An indium substitutional on germanium (InGe) in tetragonal Sc4Ge2O (space group I4/mmm, #139) (1 of 10 replaced) was studied in r²SCAN, where its a-axis length equals 4.161 Å, its lattice parameter c equals 14.82 Å, its average distance from the dopant site to its 9 nearest neighbors equals 3.021 Å and its relative change in volume per atom equals 1.270 %.
Within HSE06+D3, monoclinic ordered GaTe0.5S0.5 (space group C2/m, #12) is found to have an average volume per atom of 27.0 Å^3/atom.
A silicon substitutional on arsenic (SiAs) in rhombohedral B4PAsSb2 (space group R3m, #160) (1 of 4 replaced) was studied in HSE, where its calculated maximum bandgap in the neighbourhood of the Fermi energy equals 0.916 eV and its calculated energy gap between occupied and unoccupied states equals 0.000 eV.
the monoclinic RbSbO2 (0 0 1) surface (space group C2/c, #15) (slab thickness = 7.0 Å) was studied in HSE, where its calculated minimum direct energy gap equals 3.495 eV.
A hydrogen substitutional on oxygen (HO) (4-fold site) in orthorhombic CaCu2O3 (space group Pmmn, #59) (8.33% H doping) was studied in GGA-PBEsol, where its density of states within about 0.4 eV of the Fermi energy equals 0.280 states/eV per atom.
The (10-10) surface of KRhSe2 (space group P-3m1) (13.2 Å film) was studied in HSE, where its mean NN distance equals 2.630 Å, its z_max − z_min of the slab's atomic positions equals 11.47 Å and its closest atom–atom distance equals 2.360 Å.
Within r2SCAN+D3(BJ)-ATM, the monoclinic La3GaO (1 1 0) surface (space group C2/m, #12) (slab thickness = 12.4 Å) is found to have a surface energy γ of 0.98 J/m².
Within r²SCAN, the (311) surface of La2NiGa6 (space group Fm-3m) (10.6 Å film) is found to have a density of states within about 0.2 eV of the Fermi energy of 0.372 states/eV per atom.
Within r2SCAN+D3(BJ), the hexagonal scandium polonide (11-20) surface (space group P63/mmc, #194) (slab thickness = 4.0 Å) is found to have a density of states within about 0.2 eV of the Fermi energy of 0.866 states/eV per atom.
Within HSE06+D3(BJ), Hf3ZrTaS10 (space group P3m1) is found to have a density of states within about 0.4 eV of the Fermi energy of 0.171 states/eV per atom.
tetragonal ZrTiPt2Si2 (space group P-4m2, #115) was studied in GGA-PBEsol, where its calculated maximum bandgap in the neighbourhood of the Fermi energy equals 1.006 eV and its calculated energy gap between occupied and unoccupied states equals 1.006 eV.
the hexagonal NbMn2 (10-10) surface (space group P63/mmc, #194) (slab thickness = 8.2 Å) was studied in HSE (remark: doubtful: it includes the strain energy of another functional's geometry), where its surface energy γ equals 3.19 J/m².
V substituting for Ga in rhombohedral LaGaO3 (space group R-3c) (1 in 8) was studied in HSE (remark: doubtful: it includes the strain energy of another functional's geometry), where its substitution energy E_sub equals -2.28 eV.
Within HSE, hexagonal Sc3FeGa3Sn2 (space group P-62m, #189) (remark: doubtful: it includes the strain energy of another functional's geometry) is found to have a formation energy from the elements of -0.42 eV/atom.
the tetragonal AgCu4 (1 0 1) surface (space group P4/nmm, #129) (slab thickness = 10.7 Å) was studied in WC, where its density of states within about 0.2 eV of the Fermi energy equals 0.310 states/eV per atom.
Within HISS, tetragonal Ag6SnSb (space group P4/mmm, #123) (remark: doubtful) is found to have a density of states within about 0.4 eV of the Fermi energy of 0.229 states/eV per atom.
A zinc substitutional on ruthenium (ZnRu) in orthorhombic ruthenium diboride (1 of 8 replaced) was studied in HSE, where its density of states within about 0.4 eV of the Fermi energy equals 0.150 states/eV per atom.
Within HSE, monoclinic AuInSn (space group C2/m, #12) is found to have a calculated E_gap of 0.00 eV.
A neutral missing gold atom (VAu) in tetragonal SrAuZn2Sn (space group I4mm, #107) (25-atom host supercell) was studied in GGA-PBEsol, where its density of states within about 0.4 eV of the Fermi energy equals 0.385 states/eV per atom.
Within LDA, an iron substitutional on cadmium (FeCd) in orthorhombic cadmium diphosphide (space group Pna21, #33) (1 of 8 replaced) is found to have a total spin magnetic moment of the cell of 4 Bohr magnetons and a maximum local spin moment of 2.959 Bohr magnetons.
Within SevenNet-0 (machine-learned potential), a neutral magnesium antisite on the zinc site (MgZn) in tetragonal Mg2ScZn (space group P4mm, #99) (32-site supercell, all Δμ = 0 relative to the elemental phases) (remark: doubtful: it relaxed to a cell whose proportions differ from the given one's by over 8%) is found to have a formation enthalpy of 0.61 eV.
Within LDA, the hexagonal Ca2Zn3Al (10-10) surface (space group P63/mmc, #194) (slab thickness = 14.5 Å) (remark: doubtful) is found to have a density of states within about 0.2 eV of the Fermi energy of 0.397 states/eV per atom.
the beta-silver gallium oxide (0 1 0) surface (slab thickness = 14.2 Å) was studied in r²SCAN, where its surface energy γ equals 1.21 J/m².
Within HSE, Sr2MgRhO6 (space group R-3) (remark: not the ground state) is found to have a density of states within about 0.4 eV of the Fermi energy of 0.032 states/eV per atom, a degree of spin polarisation around EF of -99.06 % and a maximum local spin moment of 1.459 Bohr magnetons.